Simulation summary

With RPBE//rev-vdW-DF2, we obtain for the surface reaction HfBr$_{4}$* + SiI$_{3}$* → HfBr$_{3}$* + SiBrI$_{3}$* on the Si-terminated HfSi(210) surface (axes b < c < a) (remark: an adsorbate has partly split; close to its periodic image, so may depend on the cell's size; only an estimate, as no saddle converged; a reactant or product has no intact minimum) an activation barrier from reactants adsorbed at infinite separation of 0.97 eV.
Calculations on the gas-phase adduct of B(CH$_{3}$)$_{3}$ with CH$_{3}$CH$_{2}$OH preceding protonolysis to B(CH$_{3}$)$_{2}$(OCH$_{2}$CH$_{3}$) and CH$_{4}$ (calculated as a singlet) with PW6B95-D3(BJ)//ωB97X-D3(BJ) (remark: not checked against measurements) yield an enthalpy at 298 K with respect to the infinitely separated reactants of -18.5 kJ/mol.
Calculations on a free-standing (112) film of 8 cation layers cut from tetragonal (P42/nmc) Hf0.5Zr0.5O2 (indexed on a 3.6 × 3.6 × 5.2 Å cell, Hf and Zr in alternate planes, with 5 H2O taken up on each face per 37 Å² cell) with r²SCAN+rVV10 (remark: not checked against measurements; it may have no barrier to the lower form; some molecules are loosely bound and turn easily; sensitive to the arrangement of H; only metastable) yield an average M–O_3c bond length at the higher-vacuum-level surface of 2.07 Å, a mean Bader charge q$_{B}$ of oxygen with 3 cation neighbours at the face where the vacuum level is higher of -1.30 e, an average bond length of OH bonded to 1 cation on the surface with the higher vacuum level of 2.13 Å, a mean QTAIM charge of OH bonded to 1 cation at the surface with the higher vacuum energy level of -0.69 e, a mean d(cation–OH) for OH bonded to 2 cations on the face with higher E$_{vac}$ of 2.16 Å and an average Bader charge q(OH) at sites with 2 nearest-neighbour cations on the face of higher vacuum level of -0.70 e.
Calculations on gaseous Co(acac)(C2H4) (name: (acetylacetonato)(ethylene)cobalt) with ωB97M-V//ωB97X-D3(BJ) yield a Co 3d weight in the excess-electron MO of the relaxed anion of 84 %, a Co 4s weight in the excess-electron MO of the relaxed anion of 10 % and a √⟨r²⟩ of the excess-electron orbital at the anion's equilibrium structure of 1.1 Å.
With collision-limit rate theory on PBE0-D3(BJ)//ωB97X-D3(BJ), we obtain for the gas-phase reaction ScBr$_{3}$ + H$_{2}$O$_{2}$ → Sc(OOH)Br$_{2}$ + HBr (remark: the same calculation in ωB97M-V missed its lab check on rates; no saddle was found, and the real rate may be far lower) a decadic logarithm of an upper limit on the reaction rate constant in cm³ per molecule per second at 100 °C in the high-pressure limit of -9.4, a decadic logarithm of an upper limit on the reaction rate constant in cm³ per molecule per second at 200 °C in the high-pressure limit of -9.4, a decadic logarithm of an upper limit on the reaction rate constant in cm³ per molecule per second at 300 °C in the high-pressure limit of -9.4 and a decadic logarithm of an upper limit on the reaction rate constant in cm³ per molecule per second at 400 °C in the high-pressure limit of -9.4.
With RPBE//rev-vdW-DF2, we obtain for SiH$_{3}$CH$_{3}$* dissociation into SiH$_{2}$CH$_{3}$* and H* on the Si-terminated (112) surface of tetragonal MoSi$_{2}$ with 6.5 preadsorbed Br atoms per nm² (in-plane cell area 1.24 nm²) (remark: not checked against measurements; the surface itself rearranges; the layer rearranges into a higher form than its reference, and a lower one may exist; the layer has a lower arrangement that the search missed) an energy change of the surface reaction, each species adsorbed on its own of 0.62 eV.
Calculations on the reaction MoHCp(CO)3* → MoCp(CO)3* + H* on Mo(110) precovered with 9.1 CO per nm² (1.75 nm² cell) with harmonic transition-state theory on optB88-vdW//rev-vdW-DF2 (remark: the same calculation in rev-vdW-DF2 missed its lab check on clean surfaces' barriers; any barrier to entering the layer is left out; may be too fast, as any rise to the separated fragments isn't counted) yield a log₁₀ of the reaction probability per gas-surface collision at 300 °C, without blocking by the layer of 0.0.
Calculations on a substitutional Ca impurity at the Al site in copper dialuminide (CuAl$_{2}$) (I4/mcm) (chemical potentials bounded by the elemental phases or spontaneous vacancy formation, competing compounds not considered) with DFT (r2SCAN) (remark: not checked against measurements) yield a solution energy of Ca under Cu-rich conditions, relative to bulk Ca of -0.04 eV and a solution energy of Ca under Al-rich conditions, relative to bulk Ca of 0.20 eV.
Calculations on an N atom (in C2H6N; bonded to 2 C, and to 2 Cu of the surface) of reacted Sn(NMe2)4 (split into C6H18N3Sn (on Cu) and C2H6N (on Cu)) on bare Cu(111) (coverage 0.67 per nm²) with r²SCAN ΔSCF on r²SCAN+rVV10 geometries (remark: its lab check passed, but had no case like this; other products may be lower) yield a N 1s core-level binding energy (CLBE, Fermi-level reference, aligned to one measured peak) of 397.61 eV.
With optB88-vdW//rev-vdW-DF2, we obtain for the reaction HI* → H* + I* on Ru(0001) precovered with 9.8 CO per nm² (1.02 nm² cell) (remark: not checked against measurements) an energy change of the surface reaction, each species adsorbed on its own of -1.67 eV.
Calculations on CF3CHO adsorbed on Rh(100) with rev-vdW-DF2 yield a shortest O–Rh bond length between adsorbate and surface of 2.10 Å, a shortest C–Rh bond length between adsorbate and surface of 2.11 Å, a shortest H–Rh bond length between adsorbate and surface of 1.88 Å, a length of the O–C bond in the adsorbed state of 1.39 Å, a length of the C–H bond in the adsorbed state of 1.18 Å and an adsorbate C–C bond length of 1.54 Å.
With r²SCAN+rVV10, we obtain for RuO$_{4}$ adsorbed on the bare (111) facet of Pt (molecular adsorption, coverage 0.94 nm⁻²) a deformation energy of the substrate of 0.17 eV, an adsorbate distortion energy of 0.78 eV, an interaction energy (E$_{int}$) of the distorted fragments, adsorbate and surface of -3.29 eV, a dispersion component of the adsorption energy from the nonlocal correlation functional of -0.49 eV, a ΔZPE_ads of -0.01 eV and a maximum adsorbate vibrational wavenumber (harmonic approximation) of 943 cm⁻¹.
With hybrid DFT (HSE06), we obtain for a substitutional vanadium impurity at the Ga site in gallium(III) antimonide (GaSb) (most favourable atomic arrangement for each defect charge) (remark: not checked against measurements) a diagonal component of the isotropic elastic dipole tensor, P$_{11}$ = P$_{22}$ = P$_{33}$ (charge state 0, positive for lattice expansion) of 1.1 eV.
Calculations on an O atom (bonded to 2 In and 2 Ga at 1.86 to 2.23 Å) in amorphous In-Ga-Zn-O (In:Ga:Zn = 2:3:1) (melt-quench model no. 4, without defects) with LAK on r²SCAN geometries (remark: such values missed their lab check; a learned potential made the glass; the sign means little, as η is near 1) yield a ¹⁷O C_Q of 2.40 MHz.
Calculations on acidic Ge–O hydrolysis (cluster: Ge(OH)$_{3}$-OGe(OH)$_{3}$, model for: GeO$_{2}$, etchant: aq. H$_{3}$O⁺) (4 additional explicit water molecules, 1 M etchant, associative mechanism) with ωB97M-V/C-PCM//B3LYP-D4 (remark: this method missed its lab check; probably too high, as the hydronium must stay beside the bond) yield a ΔG‡(25 °C, largest rise from reactants or any earlier minimum) of 55.2 kJ/mol and a log10 of the reaction rate per bond in 1/s from the Eyring equation at 25 °C with 1 M etchant of 3.1.
Calculations on SiH$_{2}$I/Si-terminated NbSi$_{2}$(10-12) with an Nb precoverage of 16.9 nm⁻² (in-plane cell area 1.53 nm²) with rev-vdW-DF2 (remark: an adsorbed state may be short-lived; the layer has a lower arrangement that the search missed; the layer is metastable) yield a net adsorbate charge (Bader partitioning of the electron density) of -0.91 e, an adsorption-induced work function change of 0.50 eV and a wavenumber of the stiffest harmonic adsorbate mode of 1406 cm⁻¹.
With r²SCAN ΔSCF on r²SCAN+rVV10 geometries, we obtain for a C atom (in C4H8O; bonded to 2 H and 2 C; one of 2 alike) of reacted butanal (inserted into a surface Si-O bond) on dried amorphous SiO2, with strained, exposed Si and 1.4 free OH per nm² (coverage 0.69 per nm²) (remark: not checked against measurements; one small patch, and a learned potential made the glass; the surface is metastable, as it has a lower form; other products may be lower) a core-level C 1s binding-energy shift (relative to C bonded to 2 H and 2 C in gaseous butanal, a mean over 2 such atoms) of -0.71 eV, an initial-state part of the C 1s shift (relative to C bonded to 2 H and 2 C in gaseous butanal, a mean over 2 such atoms) of 0.11 eV and a final-state (screening) part of the C 1s shift (relative to C bonded to 2 H and 2 C in gaseous butanal, a mean over 2 such atoms) of -0.82 eV.
With hybrid DFT (HSE06), we obtain for a pair made of a substitutional La impurity at the Hf site and a substitutional C impurity at the O site in ferroelectric orthorhombic hafnium(IV) oxide (most favourable atomic arrangement for each defect charge) (remark: the supercell may bias an open shell's anisotropy; a charge isn't stable at this strain; not checked against measurements) a defect level E(0/-1) − E$_{v}$, (001) biaxial strain of +2% of 3.384 eV and a CTL (0/-1) referenced to the valence band edge at +1% strain, uniaxial loading along [100] of 3.309 eV.
Calculations on an O atom in an interstitial position near the boundary between orthorhombic HfO$_{2}$(100) and amorphous SiO$_{2}$ (5.6 Å into the orthorhombic HfO2 from interface 2, bonded to 3 Hf + 1 O at charge 0, bonded to 3 Hf at charge -2) with hybrid DFT (HSE06) (remark: one site in one model) yield an integrated spin density in charge state 0 of 0.00 μ_B, a shortest bond distance from the O atom, to a neighboring O, charge state 0 of 1.419 Å and an IAO-based partial atomic charge on O at total charge 0 of -0.39 e.
With PBEsol ΔSCF on r²SCAN+rVV10 geometries, we obtain for a C atom (in CH2; bonded to 2 H, and to F and Al of the surface) of reacted CH2 (turned into CH2F (with F from the slab, on Al)) on fluorinated α-Al$_{2}$O$_{3}$(0001) surface with 15.3 bridging F atoms per nm² (θ = 0.73 nm⁻²) (remark: its lab check passed, but had no case like this; other products may be lower) an E$_{B}$(C 1s) (adsorbate-free surface E$_{vac}$ = 0, calibrated to one experimental line) of 291.81 eV.
With HISS + one-dimensional multiphonon theory with HSE06 coupling, we obtain for vanadium (V, which isn't a vacancy) on Ti's site in rutile TiO2 (P42/mnm) (net spin 1 μB at charge 0 and 2 μB at charge -1) (remark: depends on the cell's size; the host also self-traps holes; other routes probably dominate; depends on where the coupling is taken; such values missed their lab check badly, and real capture can be far faster) a σ$_{p}$ (direct multiphonon, 300 K, q = -1) of 5.7e-20 cm².
Calculations on a Ga atom (bonded to 5 O; 2.98 Å from the defect) at interstitial H (charge +1; as a hydroxyl; nearest metals Ga at 2.3 Å, Ga at 2.5 Å, Ga at 2.6 Å, In at 2.8 Å and In at 2.9 Å) in amorphous indium gallium oxide with an atomic In:Ga ratio of 1:2 with DFT (r2SCAN) (remark: not checked against measurements; a learned potential made the glass; without the cell's charged background, about 0.2 eV higher per unit of positive charge; with the core hole its sign may differ) yield a Ga 1s binding energy shift in the initial-state approximation, relative to the Ga mean in the pristine film of 0.01 eV and an initial-state chemical shift of the Ga 1s XPS binding energy from the same atom's defect-free value of 0.10 eV.
Calculations on Mn migration by the vacancy mechanism in V2N (P-31m) (on V's site, paired with a vacancy of V, rich limits set by the pure elements or spontaneous vacancies, ignoring other compounds) with optB86b-vdW on r²SCAN geometries (remark: the same calculation in r2SCAN missed its lab check; diffusion in real samples may be far faster) yield a V-rich activation energy for diffusion via equilibrium vacancies of 4.88 eV and a N-rich activation energy for diffusion via equilibrium vacancies of 3.24 eV.
With G0W0@ωB97X-D3(BJ)//ωB97X-D3(BJ), we obtain for gaseous BiPh3 (name: triphenylbismuth) a BE of occupied level 1 (levels counted from the highest, degeneracies grouped) of 8.3 eV.